First-principles data

[PBE+D3(BJ)] In2GaSb3 (P3m1, no. 156), (11-20) face, 9.0 Å thick film (remark: doubtful: it includes the strain energy of another functional's geometry): γ_surf = 0.54 J/m²
[DFT-PBE] Co3Ge2 (P-6m2, no. 187), (11-20) face, 3.9 Å thick film (remark: doubtful: it includes the strain energy of another functional's geometry): γ_surf = 1.23 J/m²
[DFT-PBEsol] Mn2CoNi (P4/mmm), (110) surface, 4.0 Å film: γ_surf = 2.40 J/m²
[DFT-r2SCAN] ThAg2 (P6/mmm, no. 191): mean Fermi velocity ⟨vF⟩ = 4.557 10⁵ m/s